Computed values

[r2SCAN + transition-state theory with a kT/h prefactor] •Si≡O3 defect near the interface of SiO2 on Si-strained Si0.5Ge0.5(001), 3.6 Å into the amorphous SiO2 from interface 2, total charge 0, reaction: Si-Cl + H2O → Si-OH + HCl (remark: one path at one site in one model; the reactants have a lower arrangement; not checked against measurements): log10 of the zero-point-energy-corrected forward reaction frequency in Hz (s⁻¹) at 125 °C = -1.4, log10 of the zero-point-energy-corrected forward reaction frequency in Hz (s⁻¹) at 400 °C = 4.7
[RPBE + transition-state theory with a kT/h prefactor] nitrogen dangling bond with two Si back-bond neighbors near the interface between nitrided SiO2 and Si(110), 0.3 Å into the amorphous SiO2 from interface 2, total charge 0, reaction: N-H → bare N + H on a nearby anion (remark: one path at one site in one model; not checked against measurements): log10 of the zero-point-energy-corrected forward reaction frequency in Hz (s⁻¹) at 125 °C = -13.0, log10 of the zero-point-energy-corrected forward reaction frequency in Hz (s⁻¹) at 400 °C = -2.2
[r2SCAN + transition-state theory with a kT/h prefactor] regular Si–O bond in the interfacial region of SiO2 on 4H-SiC(11-20), 0.2 Å into the 4H-SiC from interface 1, total charge 0, reaction: Si-O + H2 → Si-H + H-O (remark: one path at one site in one model; not checked against measurements): log10 of the zero-point-energy-corrected forward reaction frequency in Hz (s⁻¹) at 125 °C = -30.9, log10 of the zero-point-energy-corrected forward reaction frequency in Hz (s⁻¹) at 400 °C = -12.7, decadic logarithm of the ZPVE-corrected rate constant of the reverse reaction in s⁻¹ at 125 °C = -5.8, decadic logarithm of the ZPVE-corrected rate constant of the reverse reaction in s⁻¹ at 400 °C = 2.1
[HISS + transition-state theory with a kT/h prefactor] SiO2 on Si0.75Ge0.25(001) strained to the silicon lattice, Si dangling bond (backed by two Si and one Ge, a model of the Pb1 centre) near the interface, 1.0 Å into the Si0.75Ge0.25 from interface 1, total charge -1, reaction: Si-H → H in one of that atom's back bonds (remark: one path at one site in one model; a carrier stays in the bands, so the reacting atoms have another charge; the same calculation in HSE06 missed its lab check): log10 of the zero-point-energy-corrected forward reaction frequency in Hz (s⁻¹) at 125 °C = -13.8, log10 of the zero-point-energy-corrected forward reaction frequency in Hz (s⁻¹) at 400 °C = -2.7